Calculated properties

Formula & Space group & System & Method & Relative energy taking the P$\bar{3}$m1 atomic ordering with 25% unlike-species pairs as zero [meV/atom] \\
\hline
ordered Sr$_{0.5}$Ca$_{0.5}$O & P$\bar{3}$m1, No. 164 & P$\bar{3}$m1-ordered, unlike-pair fraction 12% & PBEsol & 0.673 \\